DFT results

* bixbyite indium oxide (space group Ia-3), La_In defect, In site with C2 symmetry, charge state +2: r2SCAN (remark: rough, as an atom is too loosely held to be harmonic) La–O stretching force constant for the 2 nearest O neighbors 6.7 eV/Å², La–O stretching force constant for the 3rd to 4th nearest O atoms 5.6 eV/Å², k_stretch(La–O) for the 5th–6th nearest O 6.6 eV/Å²